{"formula": "5-layer stack of BN in Ab Bc Ca Ac Cb stacking", "case": "sites lettered from the bottom, anions in capitals", "xc": "r2SCAN+rVV10", "remark": "not checked against measurements", "EC(M) − E_vac,top [eV]": -1.113, "proportion of the conduction-band-edge state localised in layer 1 from the bottom [%]": 3, "proportion of the conduction-band-edge state localised in layer 2 from the bottom [%]": 16, "proportion of the conduction-band-edge state localised in layer 3 from the bottom [%]": 36, "proportion of the conduction-band-edge state localised in layer 4 from the bottom [%]": 34, "proportion of the conduction-band-edge state localised in layer 5 from the bottom [%]": 11}